compound  space group  system  method  distance r(Li–Si) to the 3rd nearest of the Si atoms adjacent to Li or to its site before relaxation [Å]  Li–Si stretching force constant for the 3rd nearest Si among the neighbors of Li and of its initial site [eV/Å²]  length of the 4th to 6th shortest Li···Si contacts among Si atoms neighboring Li or its site before relaxation [Å]  Li–Si stretching force constant for the 4th to 6th nearest Si among the neighbors of Li and of its initial site [eV/Å²]  lithium–silicon separation for the 7th closest Si in the combined coordination environment of Li and its unrelaxed site [Å]  Li–Si stretching force constant for the 7th nearest Si among the neighbors of Li and of its initial site [eV/Å²]
4H-SiC  P63mc  Li on C's site, 4H polytype, quasi-cubic (k) C site, charge -1, Li relaxed off the site, like an interstitial beside a vacancy  DFT (r2SCAN)  2.19  5.9  2.45  2.9  2.71  1.2